Calculated properties

crystal; symmetry; system; theory; remark; result
ordered ZnSe0.25S0.75; #215; B_{i} defect, alloy with ordered site occupancies; DD-RSH-CAM; -; "closest boron–sulfur distance, charge state +3 1.83 Å; closest boron–sulfur distance, charge state +1 1.65 Å; closest boron–sulfur distance, charge state 0 1.72 Å; closest boron–sulfur distance, charge state -1 1.80 Å"
WOCl4 + In(CH3)3 → WO(CH3)Cl3 + In(CH3)2Cl (gas-phase ligand exchange); -; -; r²SCAN-D4//ωB97X-D3(BJ); not checked against measurements; singlet TS enthalpy at 298 K with respect to the isolated reactants (step 2 of 2) -28.6 kJ/mol
NbAl3; I4/mmm; S trapped at a vacancy of Nb, S next to 8 Al; r2SCAN meta-GGA; -; "S Bader charge -2.10 e; QTAIM atomic basin volume of S 23.3 Å^3"
O vacancy with added OH near the interface of nitrided SiO2 on the polar faces of 4H-SiC; -; 0.9 Å into the amorphous SiO2 from interface 1, the Si face, (0001), of 4H-SiC against nitrided SiO2; HISS; "one site in one model; shallow levels aren't counted; a lower structure may be missing"; "most stable defect charge state at the valence-band edge of 4H-SiC 1 e; stable charge state at the CBM of 4H-SiC -1 e"
TiN(111) capped by a complete NH layer occupying the next N layer's sites; -; "reaction N-TiCl3* + NH3 + NH3 → N-TiCl2(NH2)* + NH3·HCl (co-reactant's ligand exchange; following N-H* + TiCl4 → N-TiCl3* + HCl; the grafted Ti is bonded to one N and two NH of the surface), surface cell area 0.93 nm²"; r²SCAN+rVV10; "the saddle covers only a later part of the step; the saddle covers only part of the step; the saddle may be that of another motion"; "transition-state interatomic distance of the Ti–N bond made in the reaction 3.60 Å; TS bond length of the N–H bond that is cleaved 1.02 Å; TS bond length of the Ti–Cl bond that is cleaved 5.98 Å; lower bound on the imaginary frequency of the transition state 37 cm⁻¹"
the aqueous cleavage of the Ga-N bond of GaF2(H2O)-NHGa(OH)2(H2O) (a cluster model of GaN) by HCl; -; 3 further explicit waters, etchant at 1 mol/L, its parts already together, a path on which the metal first binds the new group; B3LYP-D4/C-PCM; "this method missed its lab check; the metal has fewer neighbors than in many solids, so may react far more easily than its film; the metal may hold too few waters; ωB97M-V's barriers on metals are below measured ones; forms with a further bridge, which can be much lower, were left out"; Gibbs free energy at 25 °C of the upper point relative to the lower point (points taken from the ωB97M-V barrier) 56.4 kJ/mol
the reaction TaI5* → TaI4* + I* on Al-terminated Al3Ta(110) precovered with 5.0 C2H5 per nm²; -; 1.4 nm² cell; harmonic transition-state theory on rev-vdW-DF2; "this method missed its lab check on clean surfaces' barriers; the layer rearranges into a higher form than its reference, and a lower one may exist; may be too fast, as any rise to the separated fragments isn't counted"; "log10 of the forward rate constant in s⁻¹ at 200 °C 8.7; log10 of the forward rate constant in s⁻¹ at 300 °C 9.4; log10 of the forward rate constant in s⁻¹ at 400 °C 9.9"
entrance-channel complex of the gas-phase WH2Cl4 + AlH3 → WH3Cl3 + AlH2Cl exchange reaction; -; S = 0; ωB97M-V//ωB97X-D3(BJ); not checked against measurements; H − H(separated reactants) at 298 K -108.4 kJ/mol
substitutional C on an O site with added H near the amorphous SiO2/amorphous InGaZnO4 interface; -; 1.2 Å into the a-SiO2 from interface 1; TASK; "one site in one model; a metastable level in HSE06; the passivant doesn't stay bonded at the defect; the defect moves or rebonds away from this site; a nearby site is lower; a lower state of another sort isn't counted; includes a wider rearrangement of the stack; an unsure charge correction; the same calculation in HSE06 missed its lab check"; Fermi level above the amorphous InGaZnO4 VBM at which charge states +4 and +3 have equal formation energy 1.52 eV
alpha-quartz SiO2; -; S_{O}–Ge_{Si}, charge +1, spin 1/2, about C1 symmetry, nucleus: Ge with 3 O at 1.70 to 1.72 Å and 1 S at 2.25 Å, part of the defect, 2.25 Å from the atom with the most spin; DD-PBE0 on HSE06 geometries; the isotropic part lacks core polarization; "⁷³Ge isotropic HF parameter a 10.8 MHz; anisotropic ⁷³Ge hyperfine coupling constant b (A∥ = a + 2b) 0.58 MHz"
non-crystalline Ga-Zn oxide of metal composition Ga:Zn = 2:1; -; Ga atom (bonded to 4 O at 1.84 to 1.86 Å) (the lower in coupling of 2 such), defect-free quenched configuration #3; LAK on r²SCAN geometries; "such values missed their lab check; a learned potential made the glass"; ⁷¹Ga C_Q 5.5 MHz
W; #229; K_{W} defect; r2SCAN meta-GGA; not checked against measurements; dissolution energy of K, referenced to bulk K 7.89 eV
protolytic elimination of HCl from GeCl2(OH)2 + H2O to form GeCl(OH)3 in the gas phase; -; -; ωB97X-D3(BJ); -; "Ge-O distance (new bond, first product) 1.75 Å; first-product Mayer bond order for the newly created Ge–O bond 1.14; Hirshfeld charge of Ge in the first product 0.59 e; r(H–Cl) for the bond formed in the second product 1.28 Å; Mayer bond order (MBO) of the newly formed H–Cl bond in the second product 0.99"
V_O near the interface of HfO2/SiO2 on Si0.75Ge0.25(001) pseudomorphically strained to Si; -; 2.6 Å into the amorphous SiO2 from interface 1, the upper (001) face of Si0.75Ge0.25 against SiO2, total charge 0, reaction: among the atoms of Si-Si + a free H atom, a step that breaks Si-H and forms Si-Si and Si-H; LC-ωPBE; "one path at one site in one model; the start was held apart, and is no minimum; not checked against measurements"; reaction energy -2.41 eV
zinc-blende Si0.5Ge0.5; #216; V_{Si}–Sb_{Si}, ordered compound, not a random alloy, M_tot(q = +1) = 0 μB, M_tot(q = 0) = 1 μB; r2SCAN meta-GGA; "the same atoms are lower as another defect; the spin is unsure; such barriers missed their lab check, and real ones can be far lower"; "Marcus activation energy for electron capture by the defect in charge state +1 2.29 eV; Marcus hole-capture barrier, q = 0 0.02 eV"
first intermediate in the aqueous cleavage of the Si-N bond of Si(CH3)2(NH2)-NHSiH3 (a cluster model of SiCN) by HF with HCl; -; "3 further explicit waters, etchant at 1 mol/L, its parts already together, associative path; at this point: adduct"; ωB97M-V/SMD//B3LYP-D4; -; "Si-N Wiberg bond order (bond to the leaving group) 0.71; IAO-derived charge of the silicon center 1.61 e; IAO partial charge of the leaving nitrogen atom -1.12 e; Wiberg index of the Si–F bond just formed 0.42"
solid Fe2(C9H20N3)2(hmds)2 (C9H20N3 has SMILES CCN(CC)C(=[N-])N(CC)CC); -; 2 formula units per primitive cell of the P-1 molecular crystal; rev-vdW-DF2; the crystal's bond lengths may be wrong, to judge by measurements; "mean Fe-N bond length 1.908 Å; average bridged Fe–Fe distance 2.435 Å; smallest intermolecular C–H separation 2.70 Å; shortest H···H contact between neighboring molecules 2.16 Å; shortest C···C contact between neighboring molecules 3.61 Å"
perovskite SrZrO3 with 1 Zr replaced by Ta and 1 O by N in a supercell of 8 formula units; -; minimum-energy configuration among those sampled, fully optimized, P1 symmetry, a ≤ b ≤ c in pseudocubic notation, monodomain, clamped-cell response at 0 K; r²SCAN+rVV10 with PBEsol's Born charges and ε∞; "not checked against measurements; the cell is polar, so this may be a frozen ferroelectric's response"; "large-signal permittivity along a over ±1 MV/cm 38.2; electric-field-induced polarisation at 1 MV/cm along the stiffer of the ±a directions 3.29 μC/cm²; energy storage density at 1 MV/cm along the a axis, in the stiffer sense 1.63 J/cm³; field-induced polarization along a at 1 MV/cm (softer sense) 3.30 μC/cm²; ESD at 1 MV/cm along a (softer bias polarity) 1.65 J/cm³"
Ni; #225; kink on the close-packed B-type step (triangular microfacet) on the (111) surface, Ni atom with coordination number 6 (cutoff 2.94 Å) on the unreconstructed (13 15 7) vicinal surface, kink spacing 8.6 Å, terrace width 7.1 Å; GGA-PBEsol; -; "outward displacement from the bulk position normal to the vicinal surface -0.14 Å; mean signed deviation of bond lengths from their bulk values -2.7 %; centre of gravity of the occupied d states referenced to the Fermi energy -1.62 eV; atomic moment μ_at 0.77 μ_B"
a-InGaZnO (In:Ga:Zn = 1:3:6); -; "O atom (bonded to 1 In, 1 Ga and 2 Zn; 3.36 Å from the defect) at interstitial H (charge -1; as a hydroxyl; nearest metals Zn at 2.3 Å, Zn at 2.4 Å, Ga at 2.6 Å, Zn at 2.6 Å and In at 3.0 Å)"; HSE06 on r²SCAN geometries; "such values missed their lab check; a learned potential made the glass; metals trap two of the electrons, and in HSE06 such forms are almost never as stable as charge +1; includes a lasting rearrangement of the glass"; ¹⁷O QCC (C_Q) 2.43 MHz
pristine Cu(100); -; ordered monolayer of the thiol C6HF5S (R-SH → RS* + ½ H2, R = pentafluorophenyl), 2.63 molecules per square nanometre, with 1 in the computational cell; rev-vdW-DF2; "this kind of calculation missed its lab check; without the metal adatoms that real thiolates bind; such changes were mostly too negative"; work function shift ΔΦ on coating 0.25 eV
Ta3N5; Cmcm; Cd on Ta's site, on the 8f site with 6 N neighbours at a mean 2.09 Å; HSE06 hybrid DFT; this charge state isn't settled; "closest cadmium–nitrogen distance, charge state +3 2.10 Å; Cd off-site displacement, q = +3 0.17 Å; closest cadmium–nitrogen distance, charge state +1 2.07 Å; Cd off-site displacement, q = +1 0.07 Å; closest cadmium–nitrogen distance, charge state 0 2.07 Å; Cd off-site displacement, q = 0 0.05 Å"
a-InGaZnO (In:Ga:Zn = 5:1:6); -; "In atom (bonded to 5 O; 3.82 Å from the defect) at an O vacancy with one H 3.7 Å away (charge -1; as H on metal; the missing O was bonded to 2 In and 2 Zn; the metals nearest to the vacant site are Zn at 1.8 Å, In at 2.0 Å, Zn at 2.3 Å, In at 2.7 Å and In at 3.4 Å)"; HSE06 on r²SCAN geometries; "such values missed their lab check, which had only other elements; a learned potential made the glass; it may ionize in a larger cell; metals trap two of the electrons, and in HSE06 such forms are almost never as stable as charge +1"; QCC C_Q for In-115 221 MHz
gas-phase reaction TiCl3(OSiMe3) → TiCl3 + OSiMe3; -; -; a collision-limit estimate on ωB97M(2)//PBE0-D3(BJ); not checked against measurements; "log10 of an upper bound on the high-pressure rate constant in s⁻¹ at 200 °C -33.5; log10 of an upper bound on the high-pressure rate constant in s⁻¹ at 300 °C -24.3; log10 of an upper bound on the high-pressure rate constant in s⁻¹ at 400 °C -17.8"
InGaZnO4 (R3m) with As on 11.1% of the In sites (1.4×10²¹ cm⁻³); -; crystal with Ga and Zn in separate layers, periodic array of neutral dopants, at the undoped r2SCAN lattice, site symmetry m, no spin-orbit coupling; HSE06 on r²SCAN geometries; "not checked against measurements; another form is close in energy, and other methods may prefer it"; "conduction band velocity renormalization v/v_undoped at the nominal Fermi level for one electron per dopant (corrected for Brillouin-zone folding) 0.93; unfolded conduction-band spectral weight at the Fermi level expected for one electron per dopant 88 %; As-derived fraction of the conduction band (CB) at the nominal Fermi level for one electron per impurity 2.0 %; site-projected conduction-band weight (replaced atom, before doping, at the level reached with one electron per dopant) 2.9 %"
clean c-TaN(100) with a distorted structure; -; "surface Ta atom (bonded to 5 N, and to N of the adsorbate; 0.5 Å below the adsorbate-free surface's top heavy atom; one of 3 alike) beside intact adsorbed Zr(NEtMe)4, surface coverage 0.65 nm⁻²"; RPBE ΔSCF on r²SCAN+rVV10 geometries; "its lab check passed, but had no case like this; the thin slab distorts; the surface is metastable, as it has a lower form; the slab is probably too thin, so it may be 0.4 eV off"; XPS chemical shift of Ta 4f7/2 from the substrate component -0.10 eV
reaction SiH3CH3* → CH3* + SiH3* on Si-terminated CoSi2(111) precovered with 6.3 CH2CHCH2 per nm²; -; 1.12 nm² surface supercell; harmonic transition-state theory on r²SCAN+rVV10//rev-vdW-DF2; "the same calculation in rev-vdW-DF2 missed its lab check on clean surfaces' barriers; the surface itself rearranges; the barrier may be too high, as the path starts above the reactants' lowest state; a structure isn't fully relaxed; the layer rearranges into a higher form than its reference, and a lower one may exist; the search may have missed a lower arrangement of the layer; the barrier may be too low, as DFT didn't follow the whole path"; "log10 of the forward rate constant in s⁻¹ at 200 °C -25.0; log10 of the forward rate constant in s⁻¹ at 300 °C -18.6; log10 of the forward rate constant in s⁻¹ at 400 °C -14.1"
wurtzite AlN; P63mc; Be on Al's site next to interstitial H, charge 0, atom: Be with 3 N at 1.72 Å and 3 Al at 2.59 Å, part of the defect; r²SCAN ΔSCF; such values missed their lab check, which had only other elements; ΔE_B(Be 1s) relative to Be_Al (q = -1) 0.85 eV
free-standing 1T-PtSe2 ML with CO in place of one Se atom; -; -; r²SCAN+rVV10; such values missed their lab check; "trap level E_t − E_v (+1/0) 0.05 eV; trap depth E_c − E_t (+1/0) 1.52 eV; vacuum-referenced (+1/0) charge transition level -5.90 eV; trap level E_t − E_v (0/-1) 1.17 eV; trap depth E_c − E_t (0/-1) 0.40 eV; vacuum-referenced (0/-1) charge transition level -4.78 eV"
amorphous Al2O3 with 7.2 OH per nm²; -; "O atom (in a molecule with no bond to the surface; bonded to C; one of 6 alike) of intact adsorbed W(CO)6, coverage 0.90 per nm²"; r²SCAN+rVV10; "one small patch, and a learned potential made the glass; the surface is metastable, as it has a lower form; a bond of the surface opens"; "d(O–C) 1.14 Å; z coordinate relative to the highest non-hydrogen atom of the slab without adsorbate 1.6 Å"
rearranged form of amorphous Si3N4 with NH2 and NH; -; one impact of a neutral 5 eV O atom, incident along the normal, on a line that passes 1.12 Å from N 4.2 Å below the top and 0.41 Å from Si 5.2 Å below the top, slab at 0 K, at the moment of the greatest force on the projectile; r²SCAN+rVV10 on r²SCAN geometries; "not checked against measurements; one trajectory, not a mean; a learned potential made the glass"; system potential energy measured from that of the unperturbed target and the free projectile 0.76 eV
m-HfO2; -; W_{i} defect; r²SCAN with HSE06 band edges; a lower state may be missing; lowest stable charge state q -2 e